DFT results

At the optB88-vdW//rev-vdW-DF2 level, the SiH3N(CH3)2/TiSi2(021) adsorption system (C49 phase, Si outermost layer, axes ordered a < c < b) (remark: the same calculation in rev-vdW-DF2 missed its lab check; the surface itself rearranges) shows an adsorption energy E_ads (negative = bound) of -1.17 eV and a ΔEf [CH4(g)/NH3(g)/SiH4(g)/H2(g) reference] of 0.41 eV. According to r2SCAN, an O atom (bonded to 4 In; 3.09 Å from the defect) at interstitial H (charge -1; as a hydroxyl; nearest metals In at 2.6 Å, In at 2.6 Å, Zn at 2.7 Å, In at 2.8 Å and In at 2.8 Å) in a-InGaZnO (In:Ga:Zn = 4:1:1) (remark: not checked against measurements; a learned potential made the glass; metals trap two of the electrons, and in HSE06 such forms are almost never as stable as charge +1; without the cell's charged background, about 0.2 eV higher per unit of positive charge; with the core hole its sign may differ) has an O 1s BE shift (initial state only) vs. mean O BE of the defect-free film of 0.13 eV and an initial-state oxygen 1s core-electron binding energy minus that of the same atom without the defect of 0.26 eV. According to r2SCAN+rVV10, a parallel bilayer of WSe2 with its upper layer shifted 5/12 of the cell's long diagonal from AbA AbA stacking (at -1% biaxial strain, sites lettered from the bottom, anions in capitals, AbA BcB is at 1/3) (remark: not checked against measurements) has a ΔE_tot w.r.t. AbA BcB stacking of 7.75 meV per unit cell, a vertical separation between the closest atomic planes of neighboring layers of 3.355 Å and a ΔV (top vacuum − bottom vacuum) of -28.4 mV. At the detailed balance with unit sticking on r2SCAN+rVV10//rev-vdW-DF2 level, SiH3N(CH3)2/RuSi(110) (CsCl-type, Ru/Si-terminated) (remark: the same calculation in rev-vdW-DF2 missed its lab check on binding energies) shows a log10 of the desorption rate constant in s⁻¹ at 200 °C of -5.4, a log10 of the desorption rate constant in s⁻¹ at 300 °C of -1.2 and a log10 of the desorption rate constant in s⁻¹ at 400 °C of 1.8. At the r2SCAN + Landauer transport level, the Σ11 (113)[1-10] symmetric tilt grain boundary in CsCl-type NiAl (remark: this method missed its lab check on pure metals' clean boundaries) shows an area-specific resistance of 0.479 fΩ m², a mean electron reflectivity of 32.8 % and an area-normalized Landauer conductance of 0.6842 ×10¹⁵ S/m². At the ωB97X-D3(BJ) level, the reactant complex of the gas-phase ligand exchange Ru(EtCp)(dmpd) + AlH3 → RuH(dmpd) + AlH2(EtCp) (singlet; dmpd: 2,4-dimethylpentadienyl) shows an Al-C internuclear distance for the bond formed in going from reactants to products of 2.84 Å and a Mayer bond index of the Al-C bond that the reaction creates of 0.09. According to r2SCAN+rVV10//rev-vdW-DF2, the reaction CH2C(O)CHCCHC* → CHC(O)CHCCHC* + H* on Ru(0001) (remark: not checked against measurements) has a surface reaction energy ΔE, each adsorbate in its own cell of 0.20 eV. At the r2SCAN-D4/SMD//B3LYP-D4 with 12 explicit outer waters level, the aqueous equilibrium [WO3(OH)]⁻ + Cl⁻ + H2O + H⁺ ⇌ [WO2Cl(OH)2(H2O)]⁻ (remark: not checked against measurements, and ωB97M-V/SMD's mean absolute error on binding constants is 1.8 log units) shows a log K at 25 °C of -1.0.